Simulation summary

Sc4S4TeSe (C2/m) by DFT-r2SCAN -> theoretical bandgap energy 1.47 eV
BaCuBSe3 (C2/m) by DFT-HSE06 -> mean atomic volume 25.5 Å^3/atom
Ti2ZnSi (P4/mmm) by AM05 -> mean density of states in a window of roughly ±0.2 eV centred on EF 0.669 states/eV per atom, avg. Fermi velocity vF 3.651 10⁵ m/s
FePd (I41/amd), ε_biax = -0.5% in the (001) plane by DFT-HSE06 -> theoretical bandgap energy 0.00 eV
hcp Ti, +3% [11-20]/[1-100] shear strain by PET-OMat-S (machine-learned potential) (remark: without LO-TO splitting) -> maximum zone-center phonon frequency (no LO-TO splitting) 218 cm⁻¹
TiGaSi (Cmcm) by SCAN+rVV10 -> mean atomic volume 14.8 Å^3/atom
Ag2Al (P21/m) by DFT-r2SCAN -> heat of formation -0.05 eV per atom
Nb3CN2 (Amm2) by vdW-DF2 -> heat of formation -0.87 eV per atom
Tl3TaSe4 (I-43m) by DFT-r2SCAN -> theoretical direct band gap 2.574 eV
Ta2Mn2Ir3Rh (Fmmm) by PET-OMat-S (machine-learned potential) -> aggregate shear-wave velocity VS 2.740 km/s, elastic Debye temperature θD 370.0 K
La2MnCoSi6 (Amm2), -1.5% biaxial strain in the (001) plane by DFT-HSE06 -> theoretical bandgap energy 0.00 eV
ScAlN2 (P3m1) by PET-OMAD-S (machine-learned potential) -> lattice thermal conductivity (κxx + κyy + κzz)/3 at room temperature 62.37 W/m·K, κL perpendicular to c at room temperature 72.89 W/m·K, c-axis lattice thermal conductivity at room temperature 41.33 W/m·K, lattice thermal conductivity (κxx + κyy + κzz)/3 at room temperature with one isotope per element 62.40 W/m·K